DFT results

Crystal  Space group  Functional  Result
Cr4AlCuTe8  F-43m  DFT-r2SCAN  theoretical bandgap 0.42 eV
AlMnN2  I-42d  DFT-r2SCAN  bulk modulus B0 181 GPa